Calculated properties

crystal & system & functional & Hf 6s contribution to the orbital occupied by the extra electron at the optimized anion geometry [%] & Hf 5d contribution to the orbital occupied by the extra electron at the optimized anion geometry [%] & added-electron orbital character not attributable to occupied free-atom shells (geometry-optimized anion) [%] & RMS radius of the excess-electron orbital in the relaxed anion [Å] \\
\hline
gaseous HfF(OH)2 & name: fluorodihydroxohafnium & ωB97M-V//ωB97X-D3(BJ) & 51 & 35 & 9 & 2.2 \\
gaseous HfOF & name: fluorooxohafnium & ωB97M-V//ωB97X-D3(BJ) & 71 & 14 & 12 & 2.1 \\